Q: What does r²SCAN give for Ru3TiHf2 (space group P4/mmm)?
A: The perceptual lightness L* is 79, the CIELAB a* is -1, the CIE 1976 b* coordinate is 2 and the chroma in the CIE L*a*b* colour space is 2.

Task: estimate the r²SCAN result for Nb4W3Mo4 (space group C2/m).
Answer: perceptual lightness L* 81, CIELAB a* 2, CIE 1976 b* coordinate -1 and chroma in the CIE L*a*b* colour space 3

Q: What does r2SCAN+rVV10 give for BaLa4Te5 (space group C2/m)?
A: The perceptual lightness L* is 45, the CIELAB a* is 17, the CIE 1976 b* coordinate is -1 and the chroma in the CIE L*a*b* colour space is 17.

Task: estimate the r²SCAN result for Ca2MgPt2Ge3 (space group Cm).
Answer: perceptual lightness L* 75, CIELAB a* 0.00, CIE 1976 b* coordinate 1 and chroma in the CIE L*a*b* colour space 1

Q: What does r²SCAN give for Ir3TaLa2 (space group R-3m)?
A: The perceptual lightness L* is 78, the CIELAB a* is -3, the CIE 1976 b* coordinate is 1 and the chroma in the CIE L*a*b* colour space is 3.

Task: estimate the r²SCAN result for Ru3WSc2 (space group P-3m1).
Answer: perceptual lightness L* 80, CIELAB a* -1, CIE 1976 b* coordinate 1 and chroma in the CIE L*a*b* colour space 1

Task: estimate the r2SCAN+rVV10 result for SnCa2P (space group Cmcm).
Answer: perceptual lightness L* 72, CIELAB a* -3, CIE 1976 b* coordinate -2 and chroma in the CIE L*a*b* colour space 4

Q: What does r²SCAN give for InAg2Mg (space group P63/mmc)?
A: The perceptual lightness L* is 85, the CIELAB a* is 4, the CIE 1976 b* coordinate is -3 and the chroma in the CIE L*a*b* colour space is 5.

Task: estimate the r²SCAN result for CaPdCuGe2 (space group I-4m2).
Answer: perceptual lightness L* 73, CIELAB a* 12, CIE 1976 b* coordinate 9 and chroma in the CIE L*a*b* colour space 15

Q: What does r²SCAN give for filled skutterudite Ru4SrP12?
A: The perceptual lightness L* is 68, the CIELAB a* is -1, the CIE 1976 b* coordinate is -7 and the chroma in the CIE L*a*b* colour space is 7.

Task: estimate the r²SCAN result for Au5Y6 (space group Immm).
Answer: perceptual lightness L* 77, CIELAB a* -2, CIE 1976 b* coordinate 22 and chroma in the CIE L*a*b* colour space 23

Q: What does r2SCAN+rVV10 give for SnTiS4 (space group P2/m)?
A: The perceptual lightness L* is 65, the CIELAB a* is -2, the CIE 1976 b* coordinate is 11 and the chroma in the CIE L*a*b* colour space is 11.

Q: What does r²SCAN give for Sn2Pd8Hf (space group C2/m)?
A: The perceptual lightness L* is 78, the CIELAB a* is -1, the CIE 1976 b* coordinate is 0.00 and the chroma in the CIE L*a*b* colour space is 1.

Task: estimate the r²SCAN result for Sn3Pt7 (space group C2/m).
Answer: perceptual lightness L* 82, CIELAB a* 0.00, CIE 1976 b* coordinate 4 and chroma in the CIE L*a*b* colour space 4

Q: What does r²SCAN give for Zn4Pt3Ni (space group I4/mmm)?
A: The perceptual lightness L* is 80, the CIELAB a* is 0.00, the CIE 1976 b* coordinate is 5 and the chroma in the CIE L*a*b* colour space is 5.

Q: What does r²SCAN give for Ru2Dy3Ge3 (space group Cmcm)?
A: The perceptual lightness L* is 72, the CIELAB a* is 2, the CIE 1976 b* coordinate is 1 and the chroma in the CIE L*a*b* colour space is 2.

Q: What does r²SCAN give for Sn4Pt3 (space group R-3m)?
A: The perceptual lightness L* is 78, the CIELAB a* is 3, the CIE 1976 b* coordinate is -3 and the chroma in the CIE L*a*b* colour space is 4.

Q: What does r²SCAN give for Pd2Mg3 (space group R-3)?
A: The perceptual lightness L* is 88, the CIELAB a* is -1, the CIE 1976 b* coordinate is 9 and the chroma in the CIE L*a*b* colour space is 9.

Q: What does r²SCAN give for Sn2Ga3RhY3 (space group P-62m)?
A: The perceptual lightness L* is 78, the CIELAB a* is -3, the CIE 1976 b* coordinate is 3 and the chroma in the CIE L*a*b* colour space is 4.

Task: estimate the r²SCAN result for ZnPtRuNb (space group I-4m2).
Answer: perceptual lightness L* 79, CIELAB a* 0.00, CIE 1976 b* coordinate -1 and chroma in the CIE L*a*b* colour space 1

Q: What does r²SCAN give for CuRh2Ba2 (space group Immm)?
A: The perceptual lightness L* is 75, the CIELAB a* is 1, the CIE 1976 b* coordinate is 2 and the chroma in the CIE L*a*b* colour space is 2.

Q: What does r²SCAN give for Ga2Mo2Y (space group I4/mmm)?
A: The perceptual lightness L* is 81, the CIELAB a* is -4, the CIE 1976 b* coordinate is 0.00 and the chroma in the CIE L*a*b* colour space is 4.

Q: What does r²SCAN give for AlAu5Cu4 (space group P4/mmm)?
A: The perceptual lightness L* is 88, the CIELAB a* is 2, the CIE 1976 b* coordinate is 14 and the chroma in the CIE L*a*b* colour space is 14.

Q: What does r2SCAN+rVV10 give for Au3SrSb (space group Cmcm)?
A: The perceptual lightness L* is 79, the CIELAB a* is 5, the CIE 1976 b* coordinate is 3 and the chroma in the CIE L*a*b* colour space is 6.